Simulation summary

Q: What does r2SCAN give for the (152) surface of Mg2CdZn2Se5 [Imm2]?
A: The surface formation energy is 0.45 J m-2.

Task: estimate the r2SCAN+D4 result for SbTe₅ [C2].
Answer: relative area of the most exposed facet family in the Wulff construction 35 % and surface energy weighted by Wulff facet area fractions 0.24 J m-2

Task: estimate the r2SCAN result for Sc₂NF [P6₃/mmc].
Answer: magnetic moment 0.00 Bohr magnetons per atom

Q: What does r2SCAN give for TiNi₂Si₂ [I4/mmm] (remark: the magnetic order is undecided)?
A: The magnetic moment is 0.07 Bohr magnetons per atom.

Q: What does SCAN give for LaDyAl2O6 [Pmn21]?
A: The theoretical density is 7.14 g cm⁻³.

Q: What does r2SCANh give for Sr16Ag2Zr3Ti11O48 [P1]?
A: The E_f is -3.19 eV/atom.

Task: estimate the a learned potential, on a structure that the potential relaxed and DFT didn't result for Ti₅Fe₄Tl₂ [Cmmm].
Answer: volume after relaxation with a machine-learning interatomic potential instead of DFT 15.29 Å^3/atom, E_f (MLIP energy and geometry, not DFT-relaxed) -0.154 eV/atom and MLIP energy above competing phases (MLIP-relaxed structure, no DFT relaxation) 84 meV/atom

Q: What does HSE06 give for CsGaS₂-mC64?
A: The computed band-gap energy is 3.75 eV.

Q: What does r2SCAN, against HSE06's band edges give for As on Se's site in Rb2Se [Pnma]?
A: The donor level below the CBM is 1.83 eV, the acceptor ionization energy ΔEA from the valence band edge is 1.84 eV and the distance of the deepest charge transition level from the closer band edge is 0.81 eV.

Q: What does the study of doping limits (r2SCAN, against HSE06's band edges) give for Ca₃Si₂Te₆ [P3̄1c]?
A: The p-type pinning energy relative to the VBM is 0.55 eV, the n-type Fermi-level limit below EC is 0.86 eV and the lesser of the p-type doping limit above EV and the n-type doping limit below EC is 0.55 eV.

Q: What does r2SCAN give for MgTa₂B₆ [R3̄m]?
A: The computed band-gap energy is 0.00 eV.

Task: estimate the r2SCAN result for ScGaS₃ [Pnma].
Answer: atomic volume 23.1 Å^3/atom

Q: What does HSE06 give for Mg2Ge3O8 [Pmn21]?
A: The computed band-gap energy is 5.12 eV.

Task: estimate the r2SCAN+rVV10 result for Ba₅NiBi₂ [Pbam] (remark: the magnetic order is undecided).
Answer: magnetic moment 0.10 Bohr magnetons per atom

Q: What does r2SCAN+rVV10 give for Pt₂SiP₂Se [Pca2₁]?
A: The incompressibility is 170 GPa.

Task: estimate the r2SCAN result for Mo₂Tc₂C₃ [P6̄m2].
Answer: shear modulus 235 GPa and Young's modulus of elasticity 579 GPa